At the HSE level, Zr2CuTe4 (Fd-3m) shows a DOS within ~0.4 eV of E_F of 0.398 states/eV per atom.
According to GGA-PBEsol, a (10-10)-oriented surface of hexagonal Ti2Cu3Al (P6_3/mmc, no. 194) (8.5 Å film) has a net magnetic moment μ of 0.41 μB per atom.